Calculated properties

Ba2SrAg in Cmcm by r2SCAN => volume 47.8 Å³/atom
CaNi$_2$RhB in P4/mmm, #123 by r2SCAN => reflectance (450 nm) 52 %, reflectance (550 nm) 58 %, reflectance (633 nm) 66 %, reflectance (650 nm) 67 %